Calculated properties

* CaRhBi (Pnma): r2SCAN calculated density 8.43 g/cm^3, energy relative to competing phases 21 meV per atom, E_coh 3.92 eV/atom, density of states at the Fermi level 0.51 per eV per atom
* rock-salt SrO (Fm-3m): r2SCAN+rVV10 calculated density 5.07 g/cm^3, E_coh 5.44 eV/atom; vs lab value: density = 5.1 g/cm³ (rock-salt), cohesive energy = 239.8 kcal/mol (atomization energy per formula unit)
* RuMoNb3 (Cmcm): r2SCAN calculated density 9.53 g/cm^3, energy relative to competing phases -11 meV per atom, E_coh 6.50 eV/atom, density of states at the Fermi level 0.43 per eV per atom
* TaGaO3 (R-3): r2SCAN+rVV10 calculated density 6.28 g/cm^3, energy relative to competing phases 211 meV per atom, E_coh 6.30 eV/atom